DFT results

compound, functional, remark, result
"cubic GaSb(100)/cubic CdSe(100), fit 3", HSE06, -, hole barrier from the film into the substrate 1.22 eV
Sr(111) on AlN(11−20) (wurtzite structure), r2SCAN+rVV10, this method failed its lab check, work of separation (WoS) 1.47 J/m^2; work of adhesion W_ad (at most 2γ_metal) 0.86 J/m^2; equilibrium contact angle 0 °
amorphous Si0.8Hf0.2O1.71N0.19 gate dielectric on GaN, dielectric-dependent PBE0, a learned potential made the glass, computed band-gap energy of the gate insulator 7.558 eV
Be on β-Ga2O3(-201), r²SCAN, -, energy per unit interface area -3.29 J/m^2
ScIn3 on InAlP2(001), r²SCAN, -, energy per unit interface area 0.06 J/m^2
P-3m1 Sb2Te(0001) on I-42d CuInTe2(110), r2SCAN+rVV10 with HSE06 band edges, this method failed a lab check: a barrier's change between two metals on one substrate, φ_Bn 0.51 eV; φ_Bp 0.33 eV
cubic YPd3(110)/orthorhombic ZrGeTe4(010) stack, r2SCAN+rVV10 with HSE06 band edges, this method failed a lab check: a barrier's change between two metals on one substrate, φ_Bn 0.31 eV; φ_Bp 0.33 eV
"cubic CdSe(110)/tetragonal CdZnTe2(100) [zincblende (110)], fit 3", r2SCAN+rVV10 with HSE06 band edges, this method missed its lab check, hole barrier from the film into the substrate -0.72 eV; electron barrier from the substrate into the film -0.86 eV